Calculated properties

## AlN(10-10) with full NH2 coverage of the surface Al sites and full H coverage of the surface N sites (one per site), reaction N-H* + ZrCp(NMe2)3 → N-Zr(C5H5)(NMe2)2* + HNMe2 (first ligand exchange), lateral cell area of 0.93 nm²
r2SCAN+rVV10 results
Zr-N bond length of the newly formed bond in the product: 2.08 Å